The reaction O-Zr(NEtMe)3* + H2O + H2O → O-Zr(NEtMe)2(OH)* + HNEtMe + H2O (co-reactant's ligand exchange; following O-H* + Zr(NEtMe)4 → O-Zr(NEtMe)3* + HNEtMe; the grafted Zr is bonded to one O and one OH of the surface) on SiO2(101) (α-cristobalite, 4.9 single silanols/nm²) (simulation cell of area 1.63 nm²) was studied in rev-vdW-DF2//r²SCAN+rVV10 (remark: not checked against measurements), where its ΔE_coads, both molecules before reaction, negative if bound equals -1.29 eV and its E_rxn at the preferred site among those considered (non-interacting reactants to non-interacting products) equals -0.59 eV.